Simulation summary

With r²SCAN, we obtain for Nb6AsSeS6 (Pm) a total magnetic moment per atom of 0.00 μB/atom.